r²SCAN run on orthorhombic TlUOsO6 (Imma) finished: mean spins with what they induce (Os) = 2.32 μB